Simulation summary

| compound | symmetry | case | theory | remark | result |
|---|---|---|---|---|---|
| gaseous TeBr2 | - | name: tellurium dibromide | binary-encounter-Bethe (BEB) theory on Hartree-Fock orbitals with an ωB97M-V threshold | not checked against measurements | peak total electron-impact ionization cross section 12.9 Å²; electron energy at the peak of the ionization cross section 58 eV |
| the gas-phase dissociative ionization e⁻ + GaHMe → GaMe⁺ + H + 2 e⁻ | - | - | B2GP-PLYP-D3(BJ)//ωB97X-D3(BJ) | not checked against measurements | thermochemical threshold energy at 0 K 9.30 eV |
| NbC | Fm-3m | γ-line for a rigid shift of 1/2[1-10] on the (111) plane | RPBE on r2SCAN geometries | not checked against measurements | unstable stacking fault energy (relaxed only along the normal) 2331 mJ/m² |
| charge-compensated Al/Ge co-doped polar orthorhombic ZrO2 (Pca2_1) with Al on 12.5% and Ge on 6.25% of cation sites and vacancies on 3.12% of O sites | - | stress-free, one quasi-random Zr26Al4Ge2O62 cell | r2SCAN+rVV10 | not checked against measurements; the polar phase is strongly distorted | mean optical permittivity 4.71 |
| gas-phase reaction Al(CF3)Cl2 → AlCl2 + CF3 | - | - | ωB97M(2)//PBE0-D3(BJ) | not checked against measurements | bond dissociation enthalpy at 298 K 319.2 kJ/mol |
| amorphous In-Ga-Zn-O (In:Ga:Zn = 4:2:3) | - | In atom (bonded to 6 O; 3.41 Å from the defect) at an O vacancy holding one H (charge +1; as H on metal; the missing O was bonded to 2 In and 1 Ga; nearest metals Ga at 1.6 Å, In at 2.1 Å, In at 2.9 Å, In at 3.1 Å and Ga at 3.2 Å) | HSE06 on r2SCAN geometries | such values missed their lab check, which had only other elements; a learned potential made the glass | quadrupole coupling C_Q of ¹¹⁵In 118 MHz |
| NH2/H-terminated Si(100)-(2×1) (one of each per dimer, all NH2 on the same side of the dimer row) | - | band of the wag of NH2 bonded to Si (mixed with the Si-N stretch of NH2 bonded to Si; the higher in wavenumber of 2 such; one mode per cell) at the reacting site after the step N-H* + MoO2Cl2 → N-MoO2Cl* + HCl, 1.2 nm² cell | r2SCAN+rVV10 | the product may have lower forms | harmonic wavenumber 623 cm-1; harmonic wavenumber with D in place of H 496 cm-1 |
| splitting of the Si–N linkage of SiF3-NHSiH3 (a molecular model of silicon nitride) by a pair of HF molecules in aqueous media | - | 3 further explicit waters, etchant at 1 mol/L, its parts already together, associative path | LC-ωPBE-D3(BJ)/SMD//B3LYP-D4 | this method missed its lab check; rough, as its top isn't a saddle; ωB97M-V's Si-N barriers are far below those from measured etch rates | Gibbs energy barrier at 25 °C (largest rise from the reactants or any minimum reached first) 43.9 kJ/mol; log10 of the Eyring rate per bond in s⁻¹ (25 °C, 1 mol/L of preassociated etchant) 5.1 |
| tantalum replacing aluminum at a Σ5 (310)[001] symmetrical tilt boundary in CsCl-structured RuAl | - | 1.18 solute atoms per nm² | PBEsol | not checked against measurements; the solute's site lies off the boundary plane | segregation energy from the same sort of site in bulk RuAl (negative if bound) (most stable site) 0.29 eV |
| CH2NH(ads) → CH2N(ads) + H(ads) on CoAl(110) with mixed Al/Co termination | - | - | harmonic transition-state theory on RPBE//rev-vdW-DF2 | - | log10 of the forward rate constant in s⁻¹ (200 °C) 7.2; log10 of the forward rate constant in s⁻¹ (300 °C) 8.3; log10 of the forward rate constant in s⁻¹ (400 °C) 9.1; log10 of the backward rate constant in s⁻¹ (300 °C, per site at unit coverages) 2.1; log10 of the reaction probability per collision from the gas (300 °C) -0.4 |
| β-Ga2O3 | C2/m | C on O's site, threefold (two tetrahedral Ga neighbors) O site, neutral, C relaxed off the site, 1e20 defects/cm³ | r2SCAN + T-matrix and Boltzmann transport | this method missed its lab check | mean phonon-defect scattering rate from the force-constant change alone (1.5 THz) 0.99 ns⁻¹; mean phonon-defect scattering rate from the force-constant change alone (2 THz) 4.9 ns⁻¹; mean phonon-defect scattering rate from the force-constant change alone (3 THz) 15 ns⁻¹; mean phonon-defect scattering rate from the force-constant change alone (4 THz) 65 ns⁻¹; mean phonon-defect scattering rate from the force-constant change alone (6 THz) 83 ns⁻¹ |
| gas-phase reaction InMe2Cl + HF → InMe2F + HCl | - | - | ωB97M(2)//PBE0-D3(BJ) | not checked against measurements | reaction enthalpy at 298 K 46.7 kJ/mol |